DFT results

Calculations on the gas-phase reaction BF3 → BF2 + F with r2SCAN+rVV10//PBE0-D3(BJ) (remark: not checked against measurements) yield a ΔH<sub>rxn</sub> at 298 K of 695.8 kJ/mol.
With r2SCAN-D4//PBE0-D3(BJ), we obtain for the gas-phase reaction AlCl2(NHiPr) → AlCl2(NH2) + propene (remark: not checked against measurements) a heat of reaction at 298 K (ΔH, negative if exothermic) of 66.2 kJ/mol.
With ωB97M-V//PBE0-D3(BJ), we obtain for the gas-phase reaction SiCl3(NHMe) → SiHCl3 + HN=CH2 (remark: not checked against measurements) a heat of reaction at 298 K (ΔH, negative if exothermic) of 183.9 kJ/mol, a ΔG (298 K, 1 bar) of 140 kJ/mol, a ΔG (500 K, 1 bar) of 109 kJ/mol and a ΔG (700 K, 1 bar) of 79 kJ/mol.
With ωB97M(2)//PBE0-D3(BJ), we obtain for the gas-phase reaction AlEt2Cl + HF → AlEt2F + HCl a heat of reaction at 298 K (ΔH, negative if exothermic) of -19.9 kJ/mol.
Calculations on the abstraction SiH<sub>3</sub>N(CH<sub>3</sub>)<sub>2</sub>(g) + H(g) → SiH<sub>3</sub>N(CH<sub>2</sub>)(CH<sub>3</sub>)(g) + H<sub>2</sub>(g) with ωB97M-V//ωB97X-D3(BJ) yield a heat of reaction ΔH at 298 K of -49.9 kJ/mol, a reaction free energy ΔG at 100 °C and 1 bar of -60.3 kJ/mol, a reaction free energy ΔG at 200 °C and 1 bar of -63.4 kJ/mol, a reaction free energy ΔG at 300 °C and 1 bar of -66.7 kJ/mol and a reaction free energy ΔG at 400 °C and 1 bar of -70.0 kJ/mol.
Calculations on the gas-phase reaction CH3CH(CH3)NC(CH3)NC(CH3)CH3 → CH3CHNC(CH3)NC(CH3)CH3 + CH3 with ωB97M-V//PBE0-D3(BJ) (remark: not checked against measurements) yield a ΔH<sub>rxn</sub> at 298 K of 313.5 kJ/mol.
With r2SCAN-D4//ωB97X-D3(BJ), we obtain for the exchange reaction PtCl₂(CO)₂(g) + AlI₃(g) → PtClI(CO)₂(g) + AlClI₂(g) (remark: not checked against measurements) a heat of reaction ΔH at 298 K of -45.1 kJ/mol.
With RPBE//PBE0-D3(BJ), we obtain for the gas-phase reaction Al(C2H5)2(EtCp) → Al(EtCp) + CH3CH2CH2CH3 (remark: not checked against measurements) a ΔH<sub>rxn</sub> at 298 K of -23.1 kJ/mol.